A (01$\bar{1}$2)-oriented surface of CsNaMg$_{8}$Sb$_{2}$Te$_{6}$ (space group P$\bar{3}$m1) was studied in HSE06, as a correction to r²SCAN+rVV10, where its HSE06-calculated ionization energy (IE) equals 4.64 eV and its HSE06 electron affinity of the most stable surface equals 2.90 eV.

Within r2SCAN, Si$_{40}$C$_{39}$ (space group I$\bar{4}$) is found to have a net spin moment of 0.0 μ_B/atom.

Within HSE06, CsGa(NH$_{2}$)F$_{3}$ (space group P2$_{1}$2$_{1}$2$_{1}$) is found to have an average volume per atom of 17 Å^3/atom.

Within HSE06+D3, α-MoO3 (space group Pnma) is found to have a net spin moment of 0.0 μ_B/atom.

Within HSE06, RbMgSiTe3 (space group C2/m) is found to have a calculated direct band gap of 2.68 eV and a calculated SOC-corrected band gap of 2.57 eV.

Within r²SCAN+rVV10, CsInSe$_{2}$ (space group R$\bar{3}$m) (no spin) is found to have an average volume per atom of 30 Å^3/atom.

Within r2SCAN, Zr$_{3}$Cd$_{2}$B$_{4}$ (space group P$\bar{3}$m1) is found to have a ΔE$_{f}$ of -0.7 eV/atom.

Sr$_{2}$NiPdB$_{2}$N$_{2}$ (space group P$\bar{4}$m2) was studied in PBEsol, where its compression modulus equals 118 GPa.

Ni2FeSbO6 (space group R3) (ion: Cu, by: interstitial, directions: 1) was studied in a learned potential (on structures that it relaxed and DFT didn't), where its MLFF-predicted migration energy E$_{m}$ of Cu_i along the easiest route equals 1.40 eV.

Cu$_{2}$NiAlS$_{4}$ (space group Pc) was studied in r2SCAN, where its average volume per atom equals 18 Å^3/atom.

A (111)-oriented surface of monoclinic BaBiO$_{3}$ (space group C2/m) was studied in r²SCAN+rVV10, where its surface energy per unit area equals 0.8 J/m².

Within HSE06, Hg$_{2}$Zn$_{3}$GeP$_{2}$Se$_{4}$ (space group P$\bar{4}$m2) is found to have a calculated energy band gap of 0.5 eV.

Within r2SCAN, Nd2Ru5B4 (space group Fmmm) is found to have a compression modulus of 190 GPa.

Tm$_{3}$Bi$_{13}$O$_{24}$ (space group P1) was studied in HSE06 (remark: 4f levels left out), where its calculated direct band gap equals 3.57 eV.

Within HSE06 with spin-orbit coupling where it matters, over all directions, Po$_{4}$O$_{4}$(SeO$_{3}$)(TeO$_{3}$)$_{3}$ (space group P1) (carriers: electrons) is found to have a m$_{e}$* of 0.67 m_e.

Within the study of a defect (r²SCAN, against HSE06's band edges), N on O's site in K2PbO2 (space group P-1) is found to have a ΔH$_{f}$ of the defect at E$_{F}$ = E$_{VBM}$ + E$_{g}$/2 in its most favorable growth limit of 2.85 eV.

Within HSE06, Cs2Li2CuGaS4 (space group Ibam) is found to have a calculated energy band gap of 3.6 eV.

CsSnF$_{3}$ (space group Pm$\bar{3}$m) was studied in r2SCAN, where its net spin moment equals 0.0 μ_B/atom.

zinc-blende GaN (space group F$\bar{4}$3m) was studied in HSE06+D3, where its calculated direct band gap equals 3.17 eV, its calculated SOC-corrected band gap equals 3.16 eV, its density equals 6.25 g/cc and its energy above the convex hull of competing phases equals 10 meV/atom. Experiment gives it a band gap of 3.27 eV (zincblende, direct), a band gap of 3.23 eV (zincblende, 298 K) and a density of 6.095 g/cm³ (zincblende).

BaAl$_{2}$C$_{2}$ (space group I4/mcm) was studied in r2SCAN, where its density equals 3.71 g/cc, its energy above the convex hull of competing phases equals 185 meV/atom and its atomisation energy per atom equals 4.93 eV/atom.

Within the study of a defect (r²SCAN+rVV10, along one configuration coordinate), substitutional In on the Sn site (In$_{\mathrm{Sn}}$) in YSnI$_{5}$ (space group C2/m) is found to have an acceptor-related photoluminescence bandwidth (room temperature) of 0.40 eV and a defect Huang-Rhys factor S of 42.1.

Within r2SCAN, a (111)-oriented surface of ThFeGe$_{2}$ (space group P2$_{1}$/m) is found to have an E$_{vac}$ − E$_{F}$ of 4.0 eV.

Within r2SCAN, a (101)-oriented surface of Sr$_{5}$CaSi$_{2}$O$_{10}$ (space group P4cc) is found to have a r2SCAN-calculated energy of nondissociative adsorption of H$_{2}$ of -0.15 eV.

Within HSE06+D3, YIrW$_{3}$Se$_{12}$ (space group P312) is found to have a ΔE$_{f}$ of -0.3 eV/atom.